First-principles data

We ran r2SCAN on CaLa2Pd4Sb3 (space group P-4m2) and found that its R(450 nm) is 42 %, its R(550 nm) is 46 %, its R(633 nm) is 48 % and its R(650 nm) is 48 %.
When orthorhombic AlHf₃O (space group Cmcm) is calculated with r2SCAN, the R(450 nm) is 46 %, the R(550 nm) is 49 %, the R(633 nm) is 47 % and the R(650 nm) is 48 %.
We ran r2SCAN on orthorhombic Ru₆MoSc₅ (space group Immm) and found that its R(450 nm) is 52 %, its R(550 nm) is 54 %, its R(633 nm) is 54 % and its R(650 nm) is 55 %.
When Sc4GeSiN2 (space group P-6m2) is calculated with r2SCAN, the R(450 nm) is 56 %, the R(550 nm) is 52 %, the R(633 nm) is 50 % and the R(650 nm) is 50 %.
When orthorhombic Ga₄Pt₄Mg₃ (space group Immm) is calculated with r2SCAN, the R(450 nm) is 55 %, the R(550 nm) is 62 %, the R(633 nm) is 68 % and the R(650 nm) is 69 %.
When tetragonal Zn₄Ir (space group I4/m) is calculated with r2SCAN, the R(450 nm) is 53 %, the R(550 nm) is 53 %, the R(633 nm) is 55 % and the R(650 nm) is 55 %.
We ran r2SCAN on orthorhombic InRh₄As₃ (space group Imm2) and found that its R(450 nm) is 45 %, its R(550 nm) is 53 %, its R(633 nm) is 54 % and its R(650 nm) is 54 %.
We ran r2SCAN on orthorhombic Ag₂IrMg₈ (space group Immm) and found that its R(450 nm) is 66 %, its R(550 nm) is 59 %, its R(633 nm) is 58 % and its R(650 nm) is 60 %.
When SrScCu2 (space group P4/mmm) is calculated with r2SCAN, the R(450 nm) is 38 %, the R(550 nm) is 46 %, the R(633 nm) is 44 % and the R(650 nm) is 44 %.
We ran r2SCAN on cubic Pt₆PdLi (space group Fm-3m) and found that its R(450 nm) is 70 %, its R(550 nm) is 77 %, its R(633 nm) is 78 % and its R(650 nm) is 78 %.
When orthorhombic OsDyB₂ (space group Pnma) is calculated with r2SCAN, the R(450 nm) is 45 %, the R(550 nm) is 48 %, the R(633 nm) is 48 % and the R(650 nm) is 48 %.
We ran r2SCAN on CaRuPtGe2 (space group I-4m2) and found that its R(450 nm) is 40 %, its R(550 nm) is 43 %, its R(633 nm) is 49 % and its R(650 nm) is 49 %.